DFT results

formula  space group  system  method  ⟨mh*⟩ (HSE06) [m_0]
LaYTe3  Fddd  carriers: holes  HSE06 with spin-orbit coupling where it matters, averaged at 300 K, over all directions  0.47